With r²SCAN, we obtain for V2CuAu (P4mm) a unscreened plasma energy of free electrons of 1.58 eV, a least unscreened plasma energy over polarisations of 1.33 eV, a lowest plasmon of 12.48 eV, a sunlight absorbed by an opaque piece of 42 %, a daylight through a 10 nm film of 14 % and a width of hyperbolic range of 0.00 eV.
Calculations on Ca₂Pt₉Ga₆ (P6/mmm) with r²SCAN yield a unscreened plasma energy of free electrons of 6.01 eV, a least unscreened plasma energy over polarisations of 3.78 eV, a lowest plasmon of 12.86 eV, a plasmonic quality −ε1/ε2 at 633 nm of 0.47, a sunlight absorbed by an opaque piece of 35 % and a daylight through a 10 nm film of 28 %.
Calculations on ScZr2Ag (Cm) with r²SCAN yield a unscreened plasma energy of free electrons of 2.59 eV, a least unscreened plasma energy over polarisations of 2.21 eV, a lowest plasmon of 13.56 eV, a plasmonic quality −ε1/ε2 at 633 nm of 0.16, a sunlight absorbed by an opaque piece of 39 % and a daylight through a 10 nm film of 21 %.
Calculations on Y₃ScAu₄ (P4/mmm) with r²SCAN yield a unscreened plasma energy of free electrons of 5.12 eV, a least unscreened plasma energy over polarisations of 4.53 eV, a lowest plasmon of 12.16 eV, a plasmonic quality −ε1/ε2 at 633 nm of 0.54, a sunlight absorbed by an opaque piece of 39 % and a daylight through a 10 nm film of 54 %.
With r²SCAN, we obtain for CaAuGa₃ (I4mm) a unscreened plasma energy of free electrons of 6.04 eV, a least unscreened plasma energy over polarisations of 5.82 eV, a lowest plasmon of 13.04 eV, a plasmonic quality −ε1/ε2 at 633 nm of 0.19, a sunlight absorbed by an opaque piece of 38 % and a daylight through a 10 nm film of 21 %.
Calculations on Sr₃RhIn₃Sn₂ (P-62m) with r²SCAN yield a unscreened plasma energy of free electrons of 3.22 eV, a least unscreened plasma energy over polarisations of 2.61 eV, a lowest plasmon of 11.59 eV, a plasmonic quality −ε1/ε2 at 633 nm of 0.11, a sunlight absorbed by an opaque piece of 47 % and a daylight through a 10 nm film of 26 %.
With r²SCAN, we obtain for Ba₅In₄ (C2/m) a unscreened plasma energy of free electrons of 2.01 eV, a least unscreened plasma energy over polarisations of 1.79 eV, a lowest plasmon of 8.64 eV, a plasmonic quality −ε1/ε2 at 633 nm of 0.04, a sunlight absorbed by an opaque piece of 49 % and a daylight through a 10 nm film of 34 %.
Calculations on MgAgAu₄ (C2/m) with r²SCAN yield a unscreened plasma energy of free electrons of 7.66 eV, a least unscreened plasma energy over polarisations of 7.38 eV, a plasmonic quality −ε1/ε2 at 633 nm of 2.2, a sunlight absorbed by an opaque piece of 21 %, a daylight through a 10 nm film of 46 % and a width of hyperbolic range of 0.00 eV.
Calculations on ZrHg2In (P4/mmm) with r²SCAN yield a unscreened plasma energy of free electrons of 4.60 eV, a least unscreened plasma energy over polarisations of 4.33 eV, a lowest plasmon of 11.97 eV, a sunlight absorbed by an opaque piece of 42 %, a daylight through a 10 nm film of 14 % and a width of hyperbolic range of 0.00 eV.
Calculations on Ca₃IrZn₃ (C2/m) with r²SCAN yield a unscreened plasma energy of free electrons of 2.98 eV, a least unscreened plasma energy over polarisations of 2.27 eV, a lowest plasmon of 11.37 eV, a plasmonic quality −ε1/ε2 at 633 nm of 0.46, a sunlight absorbed by an opaque piece of 39 % and a daylight through a 10 nm film of 34 %.
Calculations on ordered Cu₇In₀.₅Ga₀.₅ (P4/mmm) with r²SCAN yield a unscreened plasma energy of free electrons of 7.82 eV, a least unscreened plasma energy over polarisations of 7.75 eV, a lowest plasmon of 10.99 eV, a plasmonic quality −ε1/ε2 at 633 nm of 2.5, a sunlight absorbed by an opaque piece of 19 % and a daylight through a 10 nm film of 45 %.
Calculations on ordered Ba₀.₅Sr₀.₅NiAs₂ (Amm2) with r²SCAN yield a unscreened plasma energy of free electrons of 3.40 eV, a least unscreened plasma energy over polarisations of 2.05 eV, a lowest plasmon of 14.28 eV, a plasmonic quality −ε1/ε2 at 633 nm of 0.05, a sunlight absorbed by an opaque piece of 47 % and a daylight through a 10 nm film of 37 %.
Calculations on ScNbB₃ (Cmcm) with r²SCAN yield a unscreened plasma energy of free electrons of 4.59 eV, a least unscreened plasma energy over polarisations of 3.76 eV, a lowest plasmon of 21.23 eV, a sunlight absorbed by an opaque piece of 48 %, a daylight through a 10 nm film of 27 % and a width of hyperbolic range of 0.00 eV.
With r²SCAN, we obtain for MgNi5Al4 (P4/mmm) a unscreened plasma energy of free electrons of 6.34 eV, a least unscreened plasma energy over polarisations of 5.76 eV, a lowest plasmon of 17.60 eV, a plasmonic quality −ε1/ε2 at 633 nm of 0.15, a sunlight absorbed by an opaque piece of 37 % and a daylight through a 10 nm film of 41 %.
Calculations on ordered Ba₀.₅Sr₀.₅Pt₂Sn (P-6m2) with r²SCAN yield a unscreened plasma energy of free electrons of 5.71 eV, a least unscreened plasma energy over polarisations of 1.65 eV, a lowest plasmon of 11.33 eV, a plasmonic quality −ε1/ε2 at 633 nm of 0.59, a sunlight absorbed by an opaque piece of 39 % and a daylight through a 10 nm film of 49 %.
With r²SCAN, we obtain for Hf₂NiRh₅ (Pbam) a unscreened plasma energy of free electrons of 4.73 eV, a least unscreened plasma energy over polarisations of 4.42 eV, a lowest plasmon of 10.33 eV, a plasmonic quality −ε1/ε2 at 633 nm of 0.16, a sunlight absorbed by an opaque piece of 39 % and a daylight through a 10 nm film of 30 %.
With r²SCAN, we obtain for AgAuZn₅ (Imma) a unscreened plasma energy of free electrons of 6.42 eV, a least unscreened plasma energy over polarisations of 5.60 eV, a lowest plasmon of 10.72 eV, a plasmonic quality −ε1/ε2 at 633 nm of 0.15, a sunlight absorbed by an opaque piece of 30 % and a daylight through a 10 nm film of 15 %.
With r²SCAN, we obtain for BaRh₃P₂ (C2/m) a unscreened plasma energy of free electrons of 2.51 eV, a least unscreened plasma energy over polarisations of 1.60 eV, a lowest plasmon of 15.95 eV, a plasmonic quality −ε1/ε2 at 633 nm of 0.05, a sunlight absorbed by an opaque piece of 47 % and a daylight through a 10 nm film of 28 %.
Calculations on LaYCu₃ (Cmcm) with r²SCAN yield a unscreened plasma energy of free electrons of 3.65 eV, a least unscreened plasma energy over polarisations of 3.09 eV, a lowest plasmon of 12.17 eV, a plasmonic quality −ε1/ε2 at 633 nm of 1.1, a sunlight absorbed by an opaque piece of 32 % and a daylight through a 10 nm film of 45 %.
Calculations on VRhB₃ (Cmcm) with r²SCAN yield a unscreened plasma energy of free electrons of 3.76 eV, a least unscreened plasma energy over polarisations of 2.86 eV, a lowest plasmon of 23.46 eV, a sunlight absorbed by an opaque piece of 44 %, a daylight through a 10 nm film of 22 % and a width of hyperbolic range of 0.00 eV.
With r²SCAN, we obtain for ScNiAl₂ (Cmcm) a unscreened plasma energy of free electrons of 4.06 eV, a least unscreened plasma energy over polarisations of 3.16 eV, a lowest plasmon of 15.60 eV, a plasmonic quality −ε1/ε2 at 633 nm of 0.12, a sunlight absorbed by an opaque piece of 43 % and a daylight through a 10 nm film of 25 %.
Calculations on ordered Mg₂PdIn₀.₅Ga₀.₅ (P-6m2) with r²SCAN yield a unscreened plasma energy of free electrons of 6.02 eV, a least unscreened plasma energy over polarisations of 4.26 eV, a lowest plasmon of 13.20 eV, a plasmonic quality −ε1/ε2 at 633 nm of 0.25, a sunlight absorbed by an opaque piece of 35 % and a daylight through a 10 nm film of 26 %.
Calculations on Ca5Au2Ge2 (Cmce) with r²SCAN yield a unscreened plasma energy of free electrons of 1.88 eV, a lowest plasmon of 11.71 eV, a sunlight absorbed by an opaque piece of 52 %, a daylight through a 10 nm film of 39 %, a width of hyperbolic range of 0.00 eV and a mean interband ε2 from 800 to 2500 nm of 23.
With r²SCAN, we obtain for CuAlSi (F-43m) a unscreened plasma energy of free electrons of 5.75 eV, a lowest plasmon of 17.20 eV, a sunlight absorbed by an opaque piece of 45 %, a daylight through a 10 nm film of 21 % and a mean interband ε2 from 800 to 2500 nm of 11.
Calculations on Rh₇In (Fm-3m) with r²SCAN yield a unscreened plasma energy of free electrons of 7.30 eV, a plasmonic quality −ε1/ε2 at 633 nm of 1.4, a sunlight absorbed by an opaque piece of 20 %, a daylight through a 10 nm film of 17 % and a mean interband ε2 from 800 to 2500 nm of 60.
With r²SCAN, we obtain for Ca₂Au₃Al₂ (Cmcm) a unscreened plasma energy of free electrons of 3.74 eV, a least unscreened plasma energy over polarisations of 2.96 eV, a lowest plasmon of 12.10 eV, a plasmonic quality −ε1/ε2 at 633 nm of 0.77, a sunlight absorbed by an opaque piece of 36 % and a daylight through a 10 nm film of 40 %.
Calculations on Zr₅InSb₂ (I4/mcm) with r²SCAN yield a unscreened plasma energy of free electrons of 2.64 eV, a least unscreened plasma energy over polarisations of 1.71 eV, a lowest plasmon of 16.61 eV, a plasmonic quality −ε1/ε2 at 633 nm of 0.01, a sunlight absorbed by an opaque piece of 47 % and a daylight through a 10 nm film of 31 %.
With r²SCAN, we obtain for Hf₄CuAu (P4/mmm) a unscreened plasma energy of free electrons of 3.29 eV, a least unscreened plasma energy over polarisations of 2.48 eV, a lowest plasmon of 15.50 eV, a sunlight absorbed by an opaque piece of 44 %, a daylight through a 10 nm film of 22 % and a width of hyperbolic range of 0.00 eV.
Calculations on Mg₁₅Bi (P-6m2) with r²SCAN yield a unscreened plasma energy of free electrons of 4.73 eV, a lowest plasmon of 11.25 eV, a plasmonic quality −ε1/ε2 at 633 nm of 2.0, a sunlight absorbed by an opaque piece of 14 %, a daylight through a 10 nm film of 20 % and a width of hyperbolic range of 0.00 eV.
Calculations on Ti2MoSi6 (C222) with r²SCAN yield a unscreened plasma energy of free electrons of 3.67 eV, a least unscreened plasma energy over polarisations of 3.51 eV, a lowest plasmon of 20.17 eV, a sunlight absorbed by an opaque piece of 50 %, a daylight through a 10 nm film of 21 % and a width of hyperbolic range of 0.00 eV.
With r2SCAN+rVV10, we obtain for Ba₂NiIrSi₂ (P-4m2) a unscreened plasma energy of free electrons of 2.87 eV, a least unscreened plasma energy over polarisations of 2.02 eV, a lowest plasmon of 10.76 eV, a plasmonic quality −ε1/ε2 at 633 nm of 0.09, a sunlight absorbed by an opaque piece of 51 % and a daylight through a 10 nm film of 42 %.
Calculations on BaLa4Au5 (P4/mmm) with r²SCAN yield a unscreened plasma energy of free electrons of 4.36 eV, a least unscreened plasma energy over polarisations of 3.39 eV, a lowest plasmon of 10.11 eV, a plasmonic quality −ε1/ε2 at 633 nm of 0.42, a sunlight absorbed by an opaque piece of 39 % and a daylight through a 10 nm film of 42 %.